r²SCAN-L run on In2BAs2Sb (#44) finished: formation energy from the elements = -0.06 eV/atom